Calculated properties

Formula, Space group, System, Functional, Remark, Result
gas-phase reaction SeH(SMe) → SeH + SMe, -, -, a collision-limit estimate on CCSD(T)//PBE0-D3(BJ), not checked against measurements, log₁₀ of the upper-bound high-pressure-limit rate coefficient in s⁻¹ at 200 °C -8.1; log₁₀ of the upper-bound high-pressure-limit rate coefficient in s⁻¹ at 300 °C -3.7; log₁₀ of the upper-bound high-pressure-limit rate coefficient in s⁻¹ at 400 °C -0.7
1L HfS₂ on 1L ZrS₂ with parallel alignment and AbC-AbC stacking order, -, "stacking sequence read from the bottom up, capital letters denote anions, lattice-matched by strain", rev-vdW-DF2 with spin-orbit coupling, not checked against measurements, valence band edge Ev at the zone centre relative to the vacuum above the top surface -6.456 eV; fraction of the VBM state localized on layer 1 from the bottom 51 %; fraction of the VBM state localized on layer 2 from the bottom 49 %; CB edge position (M point) vs. top vacuum level -5.496 eV; layer 1 contribution to the CBM (layers counted from the bottom) 94 %; layer 2 contribution to the CBM (layers counted from the bottom) 6 %
Al3Ti, I4/mmm, "randomly placed interstitial O atoms, D022 structure, 6.2 per 100 lattice sites", DFT-PBEsol, -, ρ 3.43 g/cm³; volume change relative to the perfect crystal with the same number of lattice sites (uncertainty at least 0.5 percentage points) 3.2 %
InGaZnO4, P2/m, "N on O's site next to Si on Ga's site, Ga and Zn ordered in rows, charge +1, spin 1/2, on the O site with 2 Ga and 2 Zn at a mean 2.03 Å, about C1 symmetry, nucleus: Zn with 3 O at 1.97 to 2.00 Å and 1 N at 2.04 Å, 2.04 Å from the atom with the most spin", PBEsol on HSE06 geometries, the isotropic part lacks core polarization, ⁶⁷Zn isotropic hyperfine interaction A_iso -18.9 MHz; Zn-67 anisotropic HFCC A_dip (A∥ = A_iso + 2A_dip) -1.89 MHz
cubic ruthenium monoaluminide, Pm3̄m, "titanium at the aluminum position, chemical potentials bounded by the elemental phases or spontaneous vacancy formation, competing compounds not considered", RPBE on r2SCAN geometries, not checked against measurements, "defect formation energy of dissolved Ti, Ru-rich chemical potentials, bulk Ti reference -1.81 eV; defect formation energy of dissolved Ti, Al-rich chemical potentials, bulk Ti reference -0.54 eV"
elementary step TiI₄* + AlCl₂* → AlCl₂I* + TiI₃* on the Al-terminated (110) surface of γ-TiAl, -, -, rev-vdW-DF2, "this method missed its lab check; an adsorbed state has a lower form, perhaps behind a barrier; DFT didn't follow the whole path", barrier height from the separately adsorbed reactants 0.07 eV
gas-phase reaction NiCl2(C2H4) → NiCl2 + C2H4, -, -, a collision-limit estimate on CCSD(T)//PBE0-D3(BJ), not checked against measurements; the program warned about an electronic state, log₁₀ of the upper-bound high-pressure-limit rate coefficient in s⁻¹ at 200 °C 7.9; log₁₀ of the upper-bound high-pressure-limit rate coefficient in s⁻¹ at 300 °C 9.4; log₁₀ of the upper-bound high-pressure-limit rate coefficient in s⁻¹ at 400 °C 10.4
dissociative attachment process e + NbF₂Cl₃ → F + NbFCl₃⁻ in the gas phase, -, -, PBE0-D3(BJ)//ωB97X-D3(BJ), not checked against measurements, thermochemical threshold at 0 K 2.34 eV